We ran DFT (r2SCAN) on an O atom (bonded to 1 In, 1 Ga and 1 Zn; 2.85 Å from the defect) at an O vacancy holding one H (charge +1; as H on metal; the missing O was bonded to 1 In and 2 Ga; nearest metals Ga at 1.7 Å, In at 2.2 Å, Ga at 2.5 Å, Zn at 3.0 Å and Ga at 3.5 Å) in InGaZnO4 in a low-density amorphous state at 5.53 g/cm³ (remark: such values missed their lab check; a learned potential made the glass) and found that its electric quadrupole coupling constant C_Q of the O-17 nucleus is -4.39 MHz and its asymmetry parameter η of the electric field gradient tensor is 0.67.